Simulation summary

UCo2 (space group Fd-3m, No. 227) by DFT (r2SCAN) => mean density of states in a window of roughly ±0.2 eV centred on E_F 0.965 states/eV per atom, spin polarization P close to the Fermi level 12.28 %, largest atomic spin magnetic moment 1.611 μ_B
FeGa2Al6 (space group P-62m, No. 189), spins parallel by DFT (r2SCAN) => magnetization M 0.07 μB per atom
CsB3S5 (space group P1, No. 1) by PET-OMat-S (machine-learned potential) => formation energy -0.66 eV per atom
LiO2I (space group P4_2/ncm, No. 138) by SevenNet-l3i5+D3(BJ) (machine-learned potential) (remark: without LO-TO splitting) => highest-frequency Γ mode without LO–TO splitting 525 1/cm
MgAl2Se4 (space group Aem2, No. 39) by r2SCAN0 (remark: doubtful: it includes the strain energy of another functional's geometry) => E − E(I-4 ordering) 21.57 meV per atom
Li6TaBiO8 (space group Fmm2, No. 42) by hybrid DFT (HSE06) => calculated smallest direct gap 3.902 eV
chloranil (C6Cl4O2), +4.5% biaxial strain in the (001) plane, other dimensions held by DFT (LDA) => calculated smallest direct gap 1.595 eV
NiIrSn8 (space group C222, No. 21) by SevenNet-0 (machine-learned potential) => G_H 12.13 GPa, VRH Young's modulus 34.12 GPa, Poisson's ratio (Voigt–Reuss–Hill average) 0.406, v_L (polycrystal) 3.017 km/s, shear sound speed (polycrystalline) 1.199 km/s, Debye temperature (elastic) 140.9 K